LaOBr (P4/nmm), (001) surface
functional: r2SCAN
ionization energy: 7.4 eV

UO2(SO4) (#14), (0 1 0) slab
functional: r²SCAN+rVV10
ionization energy: 7.8 eV

RhTa7Nb7ReO40 (Cm), (010) surface
functional: r2SCAN
ionization energy: 7.5 eV

ThSiS4 (#88), (1 0 1) slab
functional: PBEsol
ionization energy: 6.1 eV

WTeO6 (#148), (10-11) slab
functional: r2SCAN
ionization energy: 6.4 eV

BiScO3 (#148), (0001) slab
functional: r2SCAN
ionization energy: 4.8 eV

Zn4PS2Cl (I-42m), (101) surface
functional: r2SCAN
ionization energy: 6.1 eV

CuHf2N3 (R-3m), (0001) surface
functional: r2SCAN
ionization energy: 4.6 eV

CoAl3O6 (R-3c), (10-11) surface, no spin
functional: r²SCAN+U
ionization energy: 6.4 eV

Cd4Te3S (#121), (1 0 2) slab
functional: r2SCAN
ionization energy: 5.7 eV

BaAu2Te2 (#69), (1 1 3) slab
functional: r²SCAN+rVV10
ionization energy: 4.8 eV

Cu3MgGaSnO6 (C2), (100) surface
functional: r2SCAN
ionization energy: 4.8 eV

Al2MoO6 (#136), (1 1 0) slab
functional: r2SCAN
ionization energy: 7.5 eV

Ca2DyTaO6 (#14), (1 0 0) slab
functional: r2SCAN
remark: 4f levels left out
ionization energy: 5.8 eV

AgAuSc2O4 (#57), (0 1 0) slab
functional: r²SCAN+rVV10
ionization energy: 5.4 eV

SnNb8O21 (#13), (1 0 0) slab
functional: r2SCAN
ionization energy: 6.5 eV

Rb2CuAs (#63), (1 0 0) slab
functional: r²SCAN+rVV10
ionization energy: 1.4 eV

Sc2SiO5 (#15), (2 0 -1) slab
functional: r2SCAN
ionization energy: 6.7 eV

TlScZr2Se6 (#162), (0001) slab
functional: r2SCAN
ionization energy: 4.9 eV

ThSnAsN (#164), (0001) slab
functional: r²SCAN+rVV10
ionization energy: 5.2 eV

Li3AlP2 (#64), (2 2 1) slab
functional: r²SCAN+rVV10
ionization energy: 4.1 eV

ZnGa6ON6 (#173), (11-20) slab
functional: r2SCAN
ionization energy: 5.8 eV

Cs2TiTe3 (Cmcm), (201) surface
functional: r²SCAN+rVV10
ionization energy: 4.3 eV

Ni11Fe2O14 (P-1), (-114) surface
functional: r2SCAN
ionization energy: 4.8 eV